First-principles data

r²SCAN predicts that ErIr3B2 in P6/mmm has a mass per unit volume of 16.01 g/cm3, an E_hull (compound itself excluded from the hull) of 5 meV per atom and a density of states at the Fermi level of 0.28 per eV per atom. Experimentally, ErIr3B2 (C2/m) has a density of 16.16 g/cm³ (calculated from unit cell, X-ray diffraction).

r2SCAN+rVV10 gives strontium stannate (001) with an iridium(001) overlayer (remark: this method failed a lab check: a work of adhesion's change between two substrates) an interfacial work of separation of 2.50 J/m^2, a work of adhesion (lesser of the work of separation and twice the metal surface energy) of 2.50 J/m^2 and a contact angle θ of 107 deg.

r2SCAN+rVV10 predicts that monoclinic Lu2WO6(001)/cubic pyrochlore calcium pyroniobate (110) has an interfacial work of separation of 1.43 J/m^2, a minimum interfacial distance of 1.85 angstrom and an interfacial dipole energy of 0.331 eV.

r2SCAN+rVV10 gives cubic niobium-germanium(100)/cubic lithium chloride (100) (remark: this method failed a lab check: work of separation) an interfacial work of separation of 0.629 J/m^2.

r²SCAN gives the (112) surface of Hf3P (hafnium phosphide) in Cmcm a specific surface energy of 2.08 J/m^2.

r2SCAN+rVV10 predicts that trigonal titanium ditelluride (0001)/cubic barium telluride (100) has a minimum interfacial distance of 3.63 angstrom and an interfacial dipole energy of 0.638 eV.

r²SCAN gives the titanium/boron arsenide (001) interface a specific interfacial energy of -1.09 J/m^2.

r2SCAN+rVV10 with HSE06 band edges gives P63mc GaN(10-10) on I-42m Zr3GeO8(001) a valence band offset of GaN with respect to Zr3GeO8 of 2.16 eV and a conduction band offset of GaN with respect to Zr3GeO8 of -0.354 eV.